DFT results

single Co adatom at an A step (with a square microfacet) of Ir(111)
functional: RPBE
remark: the same calculation in r2SCAN+rVV10 missed its lab check on metal adatoms
ΔE$_{ads}$ at the bottom of the step, from the free atom (negative for exothermic adsorption): -4.504 eV